Within DFT (LDA), hexagonal SnGe₂Si₃C₆ (space group #189) is found to have an electron effective mass m* of 0.37 m₀.
trigonal Ca₆As₃Br₂Cl (space group #157) was studied in DFT (LDA), where its electron effective mass m* equals 0.28 m₀.
rhombohedral ZrNCl (space group #166) was studied in PBE+D3(BJ), where its electron effective mass m* equals 0.85 m₀.
Within r²SCAN+rVV10, a sheet of tetragonal LuOBiS₂ (space group #129) (thickness 1 layer) is found to have an electron effective mass m* of 0.13 m₀.
A sheet of 3R-MoS₂ (space group #160) (thickness 1 layer) was studied in PBE+D3(BJ), where its electron effective mass m* equals 0.47 m₀.
Within PBE+D3(BJ), a sheet of monoclinic Mo₂S₂SeTe (space group #8) (thickness 1 layer) (remark: doubtful) is found to have an electron effective mass m* of 1.01 m₀.
orthorhombic Ge₂N₂O (space group #36) was studied in DFT-PBEsol, where its electron effective mass m* equals 0.32 m₀.
Within DFT-PBEsol, In4SeS3 (space group Pm) is found to have an electron effective mass m* of 0.22 m₀.
Within PW91, Cs2PdHgICl5 (space group I4mm) is found to have an electron effective mass m* of 0.71 m₀.
A sheet of tetragonal Ge₂CO₂ (space group #119) (N = 2 layers) was studied in PBE+D3(BJ), where its electron effective mass m* equals 0.30 m₀.
Within optB88-vdW, tetragonal LaSi₂NbO₈ (space group #119) (remark: doubtful) is found to have an electron effective mass m* of 3.16 m₀.
monoclinic Mo₂ZnCdO₈ (space group #3) was studied in DFT (LDA), where its electron effective mass m* equals 1.51 m₀.
tetragonal TaInSrBaO₆ (space group #139) was studied in DFT-PBE (remark: doubtful), where its electron effective mass m* equals 0.46 m₀.
Within DFT-PBEsol, Cd4ZnSeS4 (space group Cm) is found to have an electron effective mass m* of 0.11 m₀.
triclinic Al₇P₃Sb₂As₂ (space group #1) was studied in vdW-DF-cx (remark: doubtful), where its electron effective mass m* equals 0.33 m₀.
Within DFT-PBE, cubic OsCaSrH₆ (space group #216) is found to have an electron effective mass m* of 0.75 m₀.
monoclinic AlScSi₂O₇ (space group #5) was studied in DFT-PBEsol, where its electron effective mass m* equals 1.50 m₀.
Zn2SiO4 (space group Pbam) was studied in DFT-PBEsol, where its electron effective mass m* equals 0.28 m₀.
Within DFT-PBE, tetragonal Sn₂ZrHfBa₄O₁₂ (space group #139) is found to have an electron effective mass m* of 0.29 m₀.
TlF-I (space group #129) was studied in DFT (LDA), where its electron effective mass m* equals 0.34 m₀.
Within DFT-PBEsol, La2YNbO7 (space group Ama2) (remark: doubtful) is found to have an electron effective mass m* of 1.51 m₀.
A sheet of rhombohedral WSSe (space group #160) (N = 2 layers) was studied in PBE+D3(BJ), where its electron effective mass m* equals 0.64 m₀.
Within PBE+D3(BJ), a sheet of Hf2TiS6 (space group C2/m) (2 layers) (remark: doubtful) is found to have an electron effective mass m* of 0.52 m₀.
Within PBE+D3(BJ), a sheet of monoclinic SnTiHf₂S₈ (space group #8) (N = 2 layers) is found to have an electron effective mass m* of 0.35 m₀.
Within PBE+D3(BJ), a sheet of rhombohedral In₂TeSe (space group #160) (thickness 1 layer) is found to have an electron effective mass m* of 0.17 m₀.
Within DFT-PBEsol, monoclinic LuGaO₃ (space group #8) is found to have an electron effective mass m* of 0.30 m₀.
Within DFT-PBEsol, orthorhombic Al₄GaSb₅ (space group #44) is found to have an electron effective mass m* of 0.16 m₀.
RbKH2 (space group R-3m) was studied in DFT-r2SCAN (remark: doubtful), where its electron effective mass m* equals 0.50 m₀.
Within r²SCAN+rVV10, monoclinic Zr₃S₄Se₂ (space group #12) (remark: doubtful) is found to have an electron effective mass m* of 0.56 m₀.
rhombohedral SnHfZn₂O₆ (space group #146) was studied in DFT-PBEsol, where its electron effective mass m* equals 0.29 m₀.
A sheet of BiSbSeTe2 (space group C2/m) (2 layers) was studied in PBE+D3, where its electron effective mass m* equals 0.09 m₀.
orthorhombic Tl₂RbCsBrCl₅ (space group #44) was studied in DFT-PBEsol, where its electron effective mass m* equals 0.25 m₀.